DFT results

formula, symmetry, case, functional, V/N [Å^3/atom]
In2AlP2As, P3m1, +1.6% biaxial strain in the (0001) plane, GFN1-xTB (tight binding), 25.2
MnRu2Ga, R-3m, biaxially strained by -1.5% in the (10-10) plane, PET-OMat-S (machine-learned potential), 13.2